Calculated properties

## a-GaZnO (Ga:Zn = 1:1), Zn atom (bonded to 4 O; 2.90 Å from the defect) (the higher in coupling of 2 such) at interstitial H (charge -1; as H on metal; nearest metals Zn at 1.6 Å, Zn at 1.8 Å, Ga at 2.8 Å, Zn at 2.9 Å and Zn at 2.9 Å)
HSE06 on r2SCAN geometries results
remark: such values missed their lab check; a learned potential made the glass; usually not the lowest form at this charge; the sign means little, as η is near 1
quadrupole coupling C_Q of ⁶⁷Zn: 30.0 MHz

## InAlP2 (P-4m2) with Ge on 1.56% of the P sites (3.4×10²⁰ cm⁻³), ordered alloy, periodic array of neutral dopants, at the undoped r2SCAN lattice, no spin-orbit coupling
LAK on r2SCAN geometries results
remark: not checked against measurements; other states lie between the host-like edges
calculated change in the band gap on doping (between the host-like band edges): -0.042 eV

## antipolar o-HfO2 (Pbca) with 6.25% Er cation substitution compensated by 1.56% vacancies on the O sublattice, clamped to the polar phase's (001) plane at 0% biaxial strain, in its own lowest orientation, one quasi-random Hf30Er2O63 cell
PBEsol results
remark: not checked against measurements
energy relative to the polar Pca21 film: -11.1 meV per formula unit

## dissociation of adsorbed CH2CNCCH2 into adsorbed CH2CNCCH and H on the Co/Si-terminated CoSi2(110) surface
r2SCAN+rVV10//rev-vdW-DF2 results
remark: not checked against measurements
reaction energy (each species adsorbed separately): 0.38 eV

## zinc-blende ZnS(110) with as many H2S as top-layer Zn, one in three dissociated to SH and H, N atom (in C2H8N, which has no bond to the surface; bonded to 2 H and 2 C; donating 2 H bonds to S) of reacted HNMe2 (turned into C2H8N (with H from the slab, with no bond to the surface)), coverage 0.82 per nm²
HSE06 ΔSCF on r2SCAN+rVV10 geometries results
remark: not checked against measurements; the surface is metastable, as it has a lower form; other products may be lower
core-level N 1s binding-energy shift (relative to N bonded to H and 2 C in gaseous HNMe2): 1.96 eV

## TaN (P-62m), Li diffusing by the vacancy mechanism, on Ta's site, paired with a vacancy of Ta
r²SCAN results
remark: not checked against measurements; a structure wasn't relaxed in its final electronic state; activation energies built on it missed their lab check
migration barrier (within the (001) plane): 4.07 eV
upper bound on the migration barrier (in all three dimensions): 4.55 eV
top of the highest hop in which the guest moves (above the lowest guest-vacancy pair): 1.27 eV

## m-HfO2, Lu–F defect pair (Lu(Hf)–F(O)), charge 0, on the O site with 3 Hf at 2.04 to 2.14 Å, atom: F with 2 Hf at 2.11 to 2.25 Å, 1 Lu at 2.22 Å and 3 O at 2.50 to 2.74 Å, part of the defect
r²SCAN results
Bader charge of F (ground state): -0.80 e

## W-doped 2H-MoTe2 (P63/mmc) with 4.17% of Mo sites substituted (5.4×10²⁰ cm⁻³), bulk layered crystal, periodic array of neutral dopants, at the undoped r2SCAN+rVV10 lattice, no spin-orbit coupling
LAK on r2SCAN+rVV10 geometries results
remark: not checked against measurements
shift of the valence band edge on doping (aligned at the host's cores): -0.001 eV
spectral weight kept by the valence band edge: 100 %
share of the valence band edge on W: 2.2 %
shift of the conduction band edge on doping (aligned at the host's cores): 0.004 eV
spectral weight kept by the conduction band edge: 99 %
share of the conduction band edge on W: 1.7 %

## antiparallel bilayer of CdI2-type ZnBr2 midway between AbC AcB and AbC BaC stacking, sites lettered from the bottom, anions in capitals
LDA results
remark: not checked against measurements
energy relative to AbC AcB stacking: 10.33 meV per unit cell
interlayer spacing between the facing atomic planes: 3.252 Å

## (100) surface of Si0.5Ge0.5 with each dimer capped by OH at silicon and H at germanium, the groups alternating sides along the row, C atom (in C2H5Zn; bonded to 3 H and C) of reacted ZnEt2 (split into C2H5Zn (on Ge and O) and C2H5 (on Si)), coverage 0.82 per nm²
r2SCAN ΔSCF on r2SCAN+rVV10 geometries results
remark: not checked against measurements; one random arrangement of the alloy; other products may be lower
core-level C 1s binding-energy shift (relative to C bonded to 3 H and C in gaseous ZnEt2): -0.79 eV
initial-state part of the C 1s shift (relative to C bonded to 3 H and C in gaseous ZnEt2): 0.53 eV
final-state (screening) part of the C 1s shift (relative to C bonded to 3 H and C in gaseous ZnEt2): -1.32 eV

## Ru(dmbd)(CO)3* → Ru(CH3C(CH)C(CH2)CH3)(CO)3* + H* on Ru(10-15) at 5.9 CO per nm² precoverage, 1.69 nm² cell, dmbd: 2,3-dimethylbutadiene
RPBE//rev-vdW-DF2 results
remark: the clean surface was searched harder than the layer
energy of the transition state less that on the clean surface, both relative to the gas: 1.70 eV

## CH3* → CH2* + H* on CH3-precovered Rh(211) (7.5 CH3/nm²), 1.07 nm² cell
optB88-vdW//rev-vdW-DF2 results
remark: the same calculation in rev-vdW-DF2 missed its lab check on clean surfaces' barriers; an adsorbed state may be short-lived; the layer rearranges into a higher form than its reference, and a lower one may exist
reverse activation barrier from the separately adsorbed products: 0.66 eV

## AlH(CH3)2* → AlH(CH3)* + CH3* on CH3-precovered (7.5 nm⁻²) Al/Ni-terminated NiAl(110), 0.94 nm² cell
rev-vdW-DF2 results
remark: this method missed its lab check on clean surfaces' barriers; the layer rearranges into a lower form than its reference; the barrier may be far too high, as the path may not begin at the reactant's lowest pose; counts from the reactant's rearranged layer; the top may be too high, as its layer is in a higher form than the reactant's
reverse activation barrier from the separately adsorbed products: 1.02 eV

## SiCl2CH2CHCH2(ads) → SiClCH2CHCH2(ads) + Cl(ads) on NiSi(010) (Ni/Si termination, b < a < c)
harmonic transition-state theory on r2SCAN+rVV10//rev-vdW-DF2 results
remark: the same calculation in rev-vdW-DF2 missed its lab check on barriers
log10 of the forward rate constant in s⁻¹ (200 °C): 8.9
log10 of the forward rate constant in s⁻¹ (300 °C): 9.6
log10 of the forward rate constant in s⁻¹ (400 °C): 10.1
log10 of the backward rate constant in s⁻¹ (300 °C, per site at unit coverages): 7.6

## single-layer HfOCl2 with the NbOI2-type structure, relaxed from a polar start
r2SCAN+rVV10 results
remark: this method missed its lab check; it has no polar well; another form is lower than the polar one
polar displacement of the metals along the metal-oxygen chain axis: 0.000 Å

## rocksalt CaO with 1 Ca replaced by Be in a supercell of 16 formula units, stress-free, space group R3m, pseudocubic axes a ≤ b ≤ c, single domain at 0 K and fixed strain
r2SCAN+rVV10 with PBEsol's Born charges and ε∞ results
remark: not checked against measurements
permittivity between fields of ±1 MV/cm (along c): 13.3
polarization induced by 1 MV/cm (along c, in the stiffer sense): 1.09 μC/cm²
energy density stored at 1 MV/cm (along c, in the stiffer sense): 0.54 J/cm³
polarization induced by 1 MV/cm (along c, in the softer sense): 1.09 μC/cm²
energy density stored at 1 MV/cm (along c, in the softer sense): 0.55 J/cm³